Relaxed structures from a DFT study of interstitial O near the interface of SiO2 on Si(001) (model 3)

They can include metastable forms and reference structures, such as a clean host or a free molecule. Learned potentials proposed many of the starting structures, and made any amorphous part.

A periodic cell (H6O70Si133, charge -2), relaxed in HSE06:
209
Lattice="10.8886 0 0 0 10.8886 0 0.5359 0.1607 30.0152" pbc="T T T"
O 2.821 8.184 0.17
O 8.321 2.704 0.271
Si 4.4 4.118 0.646
Si 1.665 7.094 0.626
Si 3.94 9.306 0.647
Si 1.289 1.286 0.73
Si 7.248 1.562 0.791
Si 7.466 7.381 0.802
Si 9.154 9.105 0.765
Si 9.432 3.774 0.86
Si 2.828 5.414 1.873
Si 2.827 0.025 1.983
Si 8.328 5.518 1.998
Si 0.099 8.203 1.985
Si 5.585 8.208 1.967
Si 5.673 2.772 2.065
Si 8.302 10.845 2.112
Si 0.051 2.616 2.192
Si 4.227 1.383 3.34
Si 1.496 4.085 3.341
Si 4.23 6.762 3.285
Si 6.982 4.16 3.416
Si 9.723 6.79 3.397
Si 1.461 9.562 3.364
Si 6.848 9.566 3.428
Si 9.636 1.264 3.534
Si 2.864 2.735 4.709
Si 5.564 5.466 4.742
Si 2.86 8.153 4.651
Si 8.287 8.167 4.708
Si 5.537 0.044 4.778
Si 8.297 2.736 4.77
Si 0.172 5.434 4.753
Si 0.15 10.844 4.83
Si 1.51 1.372 6.106
Si 6.921 1.393 6.124
Si 4.216 4.092 6.094
Si 9.686 4.075 6.108
Si 1.53 6.817 6.079
Si 6.937 6.821 6.098
Si 4.181 9.518 6.076
Si 9.638 9.494 6.127
Si 8.305 5.438 7.441
Si 5.565 8.185 7.448
Si 0.147 2.719 7.471
Si 5.571 2.747 7.471
Si 2.87 5.462 7.458
Si 0.14 8.143 7.451
Si 2.845 10.88 7.455
Si 8.293 10.899 7.463
Si 4.206 1.37 8.795
Si 9.663 1.365 8.834
Si 1.513 4.087 8.809
Si 6.951 4.094 8.829
Si 4.226 6.82 8.836
Si 9.677 6.779 8.802
Si 1.48 9.52 8.818
Si 6.918 9.547 8.816
Si 8.294 8.147 10.121
Si 2.879 2.736 10.167
Si 8.303 2.731 10.202
Si 11.035 5.422 10.164
Si 5.598 5.455 10.188
Si 2.846 8.177 10.195
Si 5.553 10.926 10.162
Si 11.026 10.886 10.182
Si 1.527 1.37 11.515
Si 6.888 1.392 11.547
Si 4.248 4.084 11.55
Si 1.506 6.757 11.539
Si 6.966 6.815 11.54
Si 9.628 9.501 11.482
Si 4.2 9.585 11.536
Si 9.692 4.086 11.559
Si 10.981 8.124 12.817
Si 5.57 8.2 12.833
Si 8.225 10.84 12.809
Si 11.059 2.693 12.878
Si 2.912 5.433 12.922
Si 8.32 5.444 12.919
Si 2.855 10.935 12.937
Si 5.6 2.784 12.983
Si 9.568 1.329 14.087
Si 1.5 9.415 14.127
Si 4.23 6.923 14.233
Si 1.547 4.038 14.268
Si 9.657 6.826 14.287
Si 6.878 9.533 14.251
Si 4.244 1.406 14.353
Si 7.04 4.103 14.371
Si 10.884 10.724 15.323
Si 11.075 5.441 15.532
Si 8.562 2.771 15.625
Si 5.769 5.734 15.591
Si 2.65 8.009 15.587
Si 8.248 8.188 15.632
Si 5.593 10.902 15.693
Si 3.083 2.938 15.756
O 1.029 0.859 16.061
Si 7.337 1.199 16.843
Si 4.24 4.629 16.85
Si 3.942 9.552 16.759
Si 9.417 9.75 16.871
O 2.488 2.391 17.22
Si 10.508 3.853 17.172
Si 6.879 7.112 17.222
Si 0.912 1.941 17.253
Si 1.518 5.93 17.384
O 8.372 10.91 17.383
O 3.138 5.668 17.47
H 3.1 10.499 17.544
O 5.054 3.971 18.1
O 0.846 4.635 18.129
O 6.808 1.987 18.197
H 9.45 3.785 18.186
O 10.006 9.011 18.223
O 1.097 7.23 18.295
Si 5.313 8.526 18.308
O 0.444 1.102 18.579
Si 6.336 3.377 18.85
O 7.534 4.469 18.956
O 9.522 6.485 18.955
Si 10.608 7.698 18.964
Si 7.96 6.036 19.108
O 5.924 9.803 19.19
O 4.749 7.515 19.506
Si 10.948 1.189 20.127
O 5.841 3.081 20.356
O 9.346 1.124 20.46
O 10.979 8.135 20.488
O 0.642 2.563 20.716
O 7.706 6.341 20.719
Si 5.631 10.379 20.666
O 4.646 0.765 20.767
O 0.704 10.76 20.833
O 3.249 2.945 21.009
Si 4.554 7.664 21.097
Si 4.712 2.32 21.199
O 7.033 10.857 21.3
O 1.586 4.943 21.424
Si 10.911 9.429 21.436
O 3.034 7.253 21.483
O 4.916 9.19 21.521
Si 8.577 0.244 21.583
Si 1.773 3.323 21.554
O 9.34 9.717 21.724
O 5.502 6.687 21.971
Si 6.996 6.115 22.146
Si 2.331 6.062 22.308
O 6.96 4.56 22.634
O 5.205 2.512 22.743
O 0.768 9.144 22.839
O 8.679 1.003 23.007
O 1.544 2.816 23.075
O 3.475 5.251 23.12
O 1.355 6.672 23.44
O 7.697 6.942 23.366
Si 6.182 3.493 23.575
H 2.002 3.256 23.793
Si 0.658 8.019 23.974
O 10.02 7.678 24.283
Si 8.075 1.224 24.47
O 7.181 2.569 24.451
Si 3.918 5.119 24.647
O 5.316 4.33 24.663
Si 8.563 7.197 24.699
O 7.195 10.811 24.93
O 2.735 4.235 25.331
O 4.07 6.567 25.335
O 1.334 8.552 25.329
O 9.323 1.456 25.48
O 8.687 5.808 25.544
O 7.955 8.369 25.655
O 5.447 8.829 25.74
H 2.801 10.556 25.826
Si 6.891 9.562 25.92
O 0.762 2.687 26.172
Si 4.557 7.651 26.428
Si 2.135 9.401 26.439
Si 10.153 2.224 26.621
Si 2.037 3.569 26.62
O 9.357 3.597 26.983
Si 8.968 5.176 27.002
O 3.26 8.387 27.061
O 3.133 2.622 27.331
O 5.318 4.136 27.434
O 6.928 10.185 27.425
O 5.414 6.818 27.535
O 1.628 4.76 27.619
O 1.107 9.946 27.568
O 10.192 6.008 27.695
O 10.338 1.155 27.832
O 5.365 1.434 27.771
O 7.616 5.348 27.864
Si 4.575 2.817 28.027
Si 6.031 5.435 28.115
Si 6.158 0.22 28.51
Si 0.576 5.515 28.578
Si 11.024 10.762 28.57
O 9.93 9.739 29.199
O 1.381 6.708 29.312
O 5.117 10.172 29.323
H 7.718 7.297 29.385
O 7.216 0.922 29.497
O 4.405 3.128 29.605
O 10.893 4.45 29.635
O 5.758 5.357 29.714
H 2.379 2.387 29.771
O 0.951 0.374 29.863

A periodic cell (H6O70Si133, charge +1, net moment 1 μB), relaxed in HSE06:
209
Lattice="10.8886 0 0 0 10.8886 0 0.5359 0.1607 30.0152" pbc="T T T"
O 2.824 8.204 0.189
O 8.331 2.72 0.288
Si 4.402 4.123 0.642
Si 1.665 7.112 0.612
Si 3.947 9.324 0.641
Si 1.292 1.289 0.716
Si 7.258 1.575 0.782
Si 7.463 7.39 0.791
Si 9.152 9.112 0.753
Si 9.447 3.791 0.853
Si 2.83 5.43 1.874
Si 2.836 0.047 1.984
Si 8.329 5.535 1.998
Si 0.098 8.223 1.989
Si 5.59 8.221 1.969
Si 5.678 2.784 2.072
Si 8.312 10.856 2.115
Si 0.068 2.63 2.189
Si 4.231 1.402 3.336
Si 1.497 4.108 3.333
Si 4.227 6.783 3.274
Si 6.981 4.182 3.406
Si 9.721 6.812 3.39
Si 1.462 9.587 3.352
Si 6.85 9.585 3.421
Si 9.638 1.29 3.519
Si 2.864 2.76 4.709
Si 0.173 5.456 4.749
Si 5.564 5.494 4.742
Si 2.859 8.176 4.653
Si 8.288 8.19 4.71
Si 5.539 0.066 4.776
Si 8.297 2.761 4.77
Si 0.151 10.869 4.831
Si 1.504 1.404 6.096
Si 6.92 1.417 6.112
Si 4.214 4.121 6.082
Si 9.684 4.105 6.095
Si 1.525 6.84 6.07
Si 6.935 6.849 6.091
Si 4.181 9.544 6.064
Si 9.636 9.523 6.119
Si 8.306 5.466 7.436
Si 0.14 8.17 7.448
Si 5.561 8.216 7.446
Si 2.842 10.908 7.447
Si 8.289 0.042 7.462
Si 0.14 2.755 7.473
Si 5.57 2.775 7.465
Si 2.866 5.487 7.46
Si 4.197 1.403 8.776
Si 9.653 1.402 8.823
Si 1.501 4.123 8.811
Si 6.95 4.123 8.811
Si 9.672 6.811 8.793
Si 4.22 6.854 8.823
Si 1.478 9.551 8.803
Si 6.911 9.582 8.807
Si 8.29 8.181 10.111
Si 5.537 0.073 10.154
Si 2.868 2.76 10.161
Si 8.292 2.764 10.202
Si 5.599 5.489 10.169
Si 11.031 5.471 10.179
Si 2.843 8.213 10.192
Si 11.022 10.921 10.165
Si 1.521 1.387 11.506
Si 6.858 1.434 11.533
Si 4.235 4.127 11.509
Si 9.679 4.125 11.548
Si 1.499 6.824 11.55
Si 6.96 6.853 11.518
Si 9.622 9.544 11.457
Si 4.19 9.621 11.529
Si 5.58 8.249 12.818
Si 10.971 8.205 12.835
Si 8.185 10.85 12.772
Si 11.063 2.731 12.856
Si 2.917 5.471 12.897
Si 8.32 5.503 12.906
Si 2.857 0.083 12.953
Si 5.539 2.816 12.962
Si 9.578 1.31 13.999
Si 1.593 4.048 14.226
Si 4.285 6.916 14.205
Si 1.441 9.535 14.185
Si 6.938 4.201 14.294
Si 9.66 6.887 14.271
Si 6.892 9.541 14.259
Si 4.212 1.445 14.381
Si 8.344 2.683 15.415
Si 11.15 5.506 15.445
Si 10.838 10.847 15.422
Si 2.834 8.217 15.519
Si 5.763 5.781 15.657
Si 8.256 8.214 15.668
Si 5.598 10.933 15.667
Si 3.05 2.969 15.804
O 0.766 1.198 16.11
Si 9.787 4.064 16.595
Si 7.274 1.204 16.904
Si 4.215 4.655 16.885
Si 1.786 6.609 16.871
Si 4.035 9.655 16.886
Si 9.392 9.788 16.933
O 2.41 2.532 17.296
H 8.842 4.966 17.264
Si 6.926 7.116 17.293
O 2.986 5.625 17.395
O 8.353 10.968 17.425
Si 0.893 2.004 17.494
O 10.725 3.216 17.642
H 3.103 10.591 17.577
O 6.751 2.075 18.171
O 5.045 4.104 18.17
O 1.043 7.244 18.163
O 9.965 9.013 18.256
Si 5.372 8.531 18.404
O 0.574 0.997 18.699
Si 6.306 3.437 18.921
O 9.579 6.468 19.034
Si 10.624 7.71 18.981
O 7.566 4.451 19.058
Si 8.014 6.019 19.204
O 5.99 9.797 19.26
O 4.722 7.522 19.529
Si 11.002 1.145 20.245
O 5.802 3.074 20.388
O 9.394 1.051 20.497
O 11.109 8.155 20.454
O 0.653 2.567 20.746
O 4.694 0.735 20.813
O 7.744 6.36 20.78
Si 5.679 10.352 20.757
O 0.777 10.75 20.975
O 3.241 2.874 21.067
Si 4.549 7.636 21.144
Si 4.715 2.285 21.269
O 1.621 4.917 21.441
O 7.085 10.811 21.376
O 3.033 7.227 21.521
Si 10.984 9.382 21.5
Si 8.639 0.174 21.647
Si 1.782 3.3 21.626
O 4.943 9.153 21.565
O 9.399 9.638 21.731
O 5.506 6.631 21.955
Si 7.003 6.094 22.2
Si 2.359 6.021 22.359
O 6.984 4.531 22.642
O 5.235 2.483 22.79
O 0.817 9.05 22.891
O 8.771 0.935 23.057
O 1.523 2.803 23.135
O 3.521 5.207 23.136
O 7.651 6.936 23.423
O 1.387 6.597 23.507
Si 6.225 3.468 23.61
H 1.982 3.218 23.869
Si 0.664 7.934 24.038
O 10.014 7.596 24.264
O 7.245 2.542 24.447
Si 8.127 1.19 24.504
O 5.362 4.309 24.693
Si 3.959 5.093 24.673
Si 8.558 7.169 24.738
O 7.225 10.791 24.943
O 2.769 4.213 25.348
O 4.105 6.55 25.34
O 1.288 8.469 25.413
O 9.354 1.426 25.529
O 8.662 5.775 25.573
O 7.994 8.359 25.694
O 5.477 8.815 25.745
H 2.769 10.499 25.778
Si 6.918 9.546 25.938
O 0.777 2.694 26.19
Si 4.583 7.642 26.432
Si 2.136 9.363 26.455
Si 2.054 3.567 26.638
Si 10.179 2.22 26.654
O 9.369 3.582 27.023
Si 8.971 5.156 27.03
O 3.286 8.374 27.069
O 3.138 2.615 27.362
O 6.945 10.179 27.442
O 5.321 4.141 27.459
O 5.441 6.82 27.548
O 1.652 4.77 27.631
O 1.149 9.94 27.609
O 10.197 6.006 27.701
O 5.386 1.442 27.781
O 10.381 1.165 27.878
O 7.633 5.33 27.917
Si 4.583 2.816 28.039
Si 6.045 5.436 28.13
Si 6.174 0.225 28.506
Si 0.59 5.527 28.57
Si 11.048 10.754 28.586
O 9.935 9.734 29.199
O 1.383 6.729 29.311
O 5.128 10.189 29.333
H 7.706 7.305 29.379
O 7.23 0.924 29.508
O 4.409 3.121 29.627
H 2.36 2.377 29.734
O 10.919 4.474 29.653
O 5.758 5.369 29.735
O 0.946 0.34 29.918

A periodic cell (H12O139Si266), relaxed in HSE06:
417
Lattice="10.8886 10.8886 0 -10.8886 10.8886 0 0.5359 0.1607 30.0152" pbc="T T T"
O -8.074 8.189 0.172
O 2.823 8.187 0.177
O -2.563 2.704 0.275
O -2.568 13.593 0.273
Si 1.668 7.097 0.627
Si -6.955 9.309 0.644
Si 3.944 9.306 0.645
Si -6.49 15 0.649
Si 4.41 14.999 0.643
Si 1.66 17.985 0.615
Si 1.29 1.279 0.732
Si 1.295 12.162 0.724
Si -3.427 7.374 0.799
Si -1.736 9.1 0.763
Si -3.636 12.449 0.79
Si 7.255 12.448 0.786
Si -1.453 14.663 0.849
Si -3.428 18.265 0.799
Si -1.737 19.991 0.762
Si -1.45 3.772 0.859
Si 2.828 5.415 1.875
Si 2.832 16.305 1.859
Si -2.562 5.515 1.998
Si -5.306 8.208 1.96
Si 0.096 8.206 1.988
Si 5.584 8.206 1.967
Si -8.06 10.914 1.988
Si 2.835 10.914 1.985
Si -2.564 16.403 1.993
Si 0.094 19.094 1.983
Si -2.581 10.843 2.11
Si 8.307 10.844 2.112
Si -5.215 13.655 2.066
Si 5.677 13.653 2.067
Si 0.058 2.617 2.193
Si 0.058 13.506 2.179
Si 1.494 4.09 3.337
Si -6.664 6.765 3.273
Si 4.227 6.764 3.281
Si -6.662 12.274 3.336
Si 4.229 12.273 3.337
Si 1.497 14.977 3.323
Si -3.911 4.162 3.412
Si -1.168 6.791 3.393
Si -9.434 9.566 3.359
Si -4.044 9.569 3.417
Si 1.459 9.569 3.36
Si 6.846 9.569 3.421
Si -3.913 15.052 3.408
Si -1.17 17.679 3.387
Si -1.25 12.161 3.521
Si 9.637 12.158 3.53
Si -8.034 8.155 4.645
Si 2.856 8.156 4.649
Si -5.331 5.473 4.733
Si -2.606 8.172 4.698
Si -8.029 13.628 4.705
Si 2.859 13.63 4.699
Si 0.171 16.324 4.737
Si -5.327 16.36 4.736
Si -2.604 19.058 4.698
Si -2.595 2.74 4.767
Si 0.169 5.435 4.75
Si -5.354 10.935 4.77
Si 0.147 10.854 4.823
Si 5.535 10.934 4.772
Si -2.595 13.629 4.758
Si 0.147 21.736 4.826
Si -1.206 4.079 6.102
Si -3.96 6.829 6.085
Si 1.524 6.818 6.073
Si -6.713 9.524 6.061
Si -1.256 9.503 6.113
Si 4.178 9.523 6.065
Si -9.384 12.267 6.096
Si -3.971 12.288 6.108
Si 1.501 12.273 6.094
Si 6.916 12.285 6.114
Si -6.676 14.987 6.083
Si -1.206 14.971 6.089
Si 4.208 14.989 6.079
Si -3.955 17.716 6.086
Si 1.522 17.705 6.066
Si -1.257 20.386 6.116
Si -2.59 5.447 7.427
Si -5.332 8.196 7.436
Si 0.132 8.151 7.436
Si 5.562 8.191 7.437
Si -8.047 10.888 7.442
Si 2.836 10.889 7.437
Si -2.584 16.332 7.425
Si 2.86 16.354 7.45
Si 0.133 19.034 7.437
Si 0.14 2.72 7.467
Si 2.866 5.463 7.453
Si -2.602 10.909 7.45
Si 8.286 10.902 7.453
Si -5.32 13.641 7.457
Si 0.137 13.623 7.462
Si 5.561 13.642 7.454
Si 1.506 4.088 8.803
Si -1.222 6.792 8.786
Si 4.224 6.828 8.82
Si 1.473 9.53 8.795
Si -3.982 9.562 8.8
Si 6.91 9.555 8.806
Si -6.684 12.266 8.777
Si -1.238 12.269 8.817
Si 4.19 12.269 8.771
Si 9.65 12.254 8.824
Si -3.937 14.989 8.806
Si 1.496 14.991 8.807
Si 6.94 14.991 8.802
Si -1.219 17.674 8.788
Si 4.214 17.721 8.816
Si 1.473 20.416 8.793
Si 0.136 5.433 10.149
Si -2.604 8.166 10.102
Si 5.531 10.937 10.14
Si -2.599 19.04 10.109
Si 2.839 8.188 10.172
Si -5.342 10.942 10.156
Si 0.129 10.9 10.154
Si -8.012 13.621 10.158
Si -2.597 13.632 10.194
Si 2.859 13.626 10.152
Si 8.281 13.626 10.181
Si 0.138 16.338 10.173
Si -5.284 16.351 10.164
Si 5.588 16.355 10.158
Si 2.836 19.083 10.176
Si 0.127 21.767 10.166
Si -1.22 4.096 11.525
Si -3.937 6.829 11.504
Si 1.5 6.774 11.512
Si 6.964 6.822 11.523
Si -1.269 9.528 11.452
Si 9.623 9.496 11.475
Si -6.702 9.597 11.515
Si 4.183 9.596 11.514
Si -9.37 12.245 11.493
Si -4.01 12.297 11.545
Si 1.513 12.254 11.504
Si 6.852 12.298 11.52
Si -6.634 14.982 11.516
Si -1.212 14.991 11.546
Si 4.222 14.993 11.505
Si 1.493 17.697 11.541
Si 0.163 2.702 12.826
Si 0.07 8.137 12.779
Si -5.314 8.228 12.803
Si 5.571 8.224 12.801
Si -2.671 10.848 12.801
Si 8.18 10.828 12.756
Si 2.915 5.438 12.879
Si -2.582 5.469 12.882
Si -8.037 10.941 12.937
Si 2.844 10.937 12.937
Si 0.172 13.606 12.854
Si 5.525 13.677 12.949
Si 2.905 16.349 12.887
Si -2.564 16.36 12.918
Si 0.077 19.035 12.867
Si -5.324 13.678 12.98
Si 9.571 12.18 13.983
Si 1.429 9.452 14.114
Si -1.284 12.207 14.056
Si 1.578 4.016 14.198
Si -1.242 6.851 14.24
Si 4.275 6.89 14.186
Si -4.001 9.523 14.241
Si 6.879 9.528 14.237
Si 1.565 14.949 14.224
Si 4.278 17.788 14.195
Si 1.437 20.401 14.179
Si -3.919 15.062 14.333
Si 6.928 15.062 14.277
Si -1.226 17.702 14.329
Si -6.682 12.303 14.367
Si 4.19 12.313 14.369
Si 0.251 5.476 15.418
Si -0.01 10.757 15.385
Si 10.836 10.835 15.403
Si 8.337 13.548 15.4
Si 2.824 8.191 15.501
Si -2.506 13.57 15.509
Si 2.821 19.077 15.516
Si -5.126 5.764 15.643
Si 5.755 5.767 15.643
Si -2.642 8.184 15.639
Si 8.249 8.206 15.644
Si 0.217 16.291 15.576
Si -5.301 10.902 15.658
Si 5.585 10.917 15.653
Si 3.034 2.942 15.768
Si 3.04 13.871 15.769
O 0.767 1.182 16.096
O 1.05 11.775 16.109
Si -1.109 4.043 16.578
Si 4.199 4.629 16.844
Si 1.776 6.577 16.839
Si -0.781 14.548 16.759
Si -6.862 9.625 16.883
Si 4.013 9.647 16.866
Si -1.501 9.754 16.893
Si 9.386 9.777 16.907
Si -3.623 12.05 16.9
Si 7.266 12.072 16.885
Si 4.219 15.534 16.874
Si 1.786 17.467 16.879
Si 0.81 12.908 17.24
O 2.409 2.522 17.278
H -2.049 4.941 17.258
Si -3.967 7.102 17.278
Si 6.902 7.133 17.255
O 2.325 13.499 17.252
O 2.974 5.595 17.374
O -2.547 10.916 17.412
O 8.346 10.949 17.415
O 3.009 16.515 17.414
Si 0.894 1.993 17.475
O -0.169 3.199 17.63
H -7.786 10.564 17.581
H 3.099 10.576 17.583
O 1.033 7.199 18.142
O -5.884 14.921 18.126
H -1.198 14.939 18.117
O -0.925 8.982 18.22
O -4.15 12.909 18.183
O 6.751 12.938 18.164
O 5.035 14.957 18.16
O 1.056 18.122 18.177
O -0.915 19.899 18.233
Si -5.51 8.519 18.398
Si 5.36 8.534 18.374
O 0.287 12.137 18.562
O 0.58 0.99 18.686
Si -0.275 7.679 18.945
Si -4.592 14.307 18.863
Si 6.3 14.299 18.908
O -3.345 15.353 18.896
O -1.336 17.345 18.944
Si -0.278 18.584 18.948
O -1.321 6.441 19.029
O -3.334 4.431 19.054
Si -2.904 16.912 19.132
Si -2.892 6.002 19.183
O 5.973 9.8 19.241
O -4.896 9.796 19.251
O -6.142 7.517 19.545
O 4.734 7.512 19.506
Si 0.01 12.129 20.148
Si 0.124 1.133 20.23
O 0.207 8.149 20.414
O 5.794 13.934 20.377
O -5.058 14.012 20.363
O 0.164 19.008 20.444
O 9.404 11.945 20.494
O -1.577 12.047 20.512
O 0.678 2.547 20.741
Si 5.677 10.344 20.742
Si -5.238 10.384 20.726
O 0.699 10.786 20.749
O -6.208 11.671 20.739
O 0.632 13.491 20.713
O -3.147 17.187 20.73
O -3.175 6.354 20.758
O 4.676 11.603 20.828
O -10.12 10.719 20.945
O -7.63 13.827 21.032
Si 4.563 7.619 21.118
O 3.227 13.748 21.059
Si -6.339 7.666 21.153
Si -6.163 13.215 21.222
O 7.083 10.82 21.347
Si 4.702 13.161 21.263
O 1.587 4.929 21.443
Si 0.062 9.436 21.379
O -3.851 10.849 21.383
O 1.628 15.813 21.426
O 3.041 7.226 21.481
O -5.999 9.205 21.543
O 3.037 18.123 21.521
Si 0.073 20.249 21.477
Si 1.793 3.314 21.61
O 4.967 9.13 21.554
O -1.523 9.682 21.62
Si -2.293 11.102 21.629
Si 8.635 11.069 21.634
Si 1.77 14.193 21.604
O 9.383 9.639 21.724
O 5.512 6.601 21.923
O -5.368 6.707 22.004
Si -3.883 6.117 22.197
Si -3.877 16.957 22.164
Si 2.33 6.053 22.336
Si 2.363 16.912 22.352
O -3.934 4.552 22.636
O -3.89 15.403 22.635
O 0.792 9.161 22.783
O -5.653 13.374 22.75
O 5.221 13.376 22.782
O 0.807 19.92 22.863
O 8.757 11.824 23.047
O 1.561 2.796 23.117
O 3.472 5.24 23.139
O -2.133 11.794 23.07
O 1.493 13.696 23.11
O 3.523 16.093 23.126
O 1.345 6.696 23.433
O -3.172 6.94 23.397
O -3.222 17.813 23.376
O 1.386 17.479 23.499
Si -4.673 14.349 23.594
Si 6.209 14.365 23.602
H 1.947 14.107 23.85
H 1.994 3.232 23.855
Si 0.67 8.063 23.957
Si 0.659 18.819 24.023
O -0.879 18.479 24.248
O -0.862 7.746 24.265
O -3.668 13.415 24.44
O 7.24 13.439 24.427
Si -2.784 12.065 24.513
Si 8.114 12.083 24.496
Si 3.937 5.098 24.666
Si -2.29 7.207 24.724
O -5.551 15.197 24.657
O 5.347 15.193 24.693
Si 3.942 15.973 24.671
Si -2.34 18.052 24.711
O 7.207 10.798 24.935
O -3.689 10.781 24.952
O 2.754 4.212 25.341
O 4.098 6.548 25.338
O 1.367 8.618 25.285
O 2.749 15.089 25.332
O 4.082 17.43 25.339
O 1.28 19.369 25.389
O -2.131 5.807 25.537
O -1.554 12.311 25.53
O 9.344 12.32 25.516
O 7.973 8.36 25.65
O -2.238 16.665 25.553
O -2.919 8.349 25.694
O -5.433 8.802 25.748
O 5.461 8.814 25.741
H -8.126 10.499 25.776
Si -3.993 9.535 25.949
Si 6.903 9.547 25.928
H 2.843 10.585 25.875
O 0.775 2.681 26.178
O 0.766 13.57 26.184
Si -6.329 7.63 26.437
Si 4.567 7.642 26.433
Si 2.157 9.42 26.442
Si 2.119 20.254 26.449
Si -0.716 2.22 26.646
Si 2.049 3.557 26.636
Si 2.043 14.446 26.634
Si -0.724 13.104 26.655
O -1.516 3.593 26.995
Si -1.896 5.173 27.006
O 3.26 8.373 27.048
O -1.533 14.472 27.003
Si -1.928 16.047 27.016
O -7.628 8.367 27.062
O -7.75 13.495 27.346
O 3.135 13.5 27.349
O -3.962 10.166 27.447
O 6.939 10.173 27.43
O -5.576 15.028 27.441
O 5.325 15.012 27.443
O 5.421 6.818 27.548
O 1.643 4.756 27.627
O -5.479 6.803 27.551
O 1.112 9.936 27.569
O 1.638 15.652 27.616
O 1.123 20.831 27.589
O -0.684 6.007 27.712
O -0.696 16.892 27.68
O -3.264 5.352 27.84
O -5.505 12.326 27.771
O 5.374 12.313 27.772
O -0.525 12.049 27.875
O 10.363 12.051 27.866
O -3.27 16.224 27.891
Si -6.307 13.7 28.033
Si 4.581 13.694 28.034
Si -4.857 16.321 28.128
Si 6.043 16.311 28.116
Si -4.731 11.107 28.516
Si 6.166 11.101 28.509
Si 0.592 5.512 28.585
Si 0.149 10.747 28.583
Si 11.034 10.754 28.587
Si 0.577 16.407 28.566
O -0.954 9.726 29.201
O 9.929 9.732 29.201
O 1.393 6.707 29.317
O -5.786 10.185 29.328
O 5.123 10.168 29.325
O 1.375 17.602 29.305
H -3.174 7.284 29.383
H -3.182 18.182 29.384
O -3.671 11.802 29.508
O 7.223 11.806 29.5
O 0.022 4.45 29.648
O -6.481 14.007 29.614
O 4.41 14.004 29.614
O 0.004 15.347 29.629
O -5.134 16.244 29.728
O 5.787 16.227 29.72
H 2.373 2.372 29.762
H 2.375 13.255 29.752
O -9.941 11.237 29.899
O 0.965 11.222 29.89
